Calculated properties

Si3Ge5 (space group #215) | GFN1-xTB (tight binding) | highest Gamma-point phonon wavenumber of the calculated cell 325.7 cm-1 | alloy formation energy referenced to the Fd-3m phases of germanium and silicon -46.22 meV/atom
CuAg2TaSe4 (space group #111) | PET-OMat-S (machine-learned potential) | formation energy -0.48 eV per atom
Al4PAs3 (space group #38) | SevenNet-l3i5 (machine-learned potential) | average volume per atom 22.7 Å³/atom
HfZrS4 (space group #10), free-standing 2D crystal, 2L | DFT-LDA | cleavage energy 0.30 J/m2